Simulation summary

rhombohedral MgCd$_2$WO$_6$ (R3) by PET-OMat-S (machine-learned potential) → C$_{44}$ 58.02 GPa, Voigt-Reuss-Hill Poisson ratio ν$_{VRH}$ 0.297, polycrystalline longitudinal elastic wave velocity v$_l$ 5.292 km/s, S-wave velocity of the polycrystalline material 2.843 km/s, Debye temperature derived from elastic moduli 410.9 K
tetragonal Zr$_2$PtSi$_2$ (P4/mbm) by PET-OMat-S (machine-learned potential) → C$_{44}$ 108.7 GPa, Voigt-Reuss-Hill Poisson ratio ν$_{VRH}$ 0.283, polycrystalline longitudinal elastic wave velocity v$_l$ 5.573 km/s, S-wave velocity of the polycrystalline material 3.066 km/s, Debye temperature derived from elastic moduli 395.9 K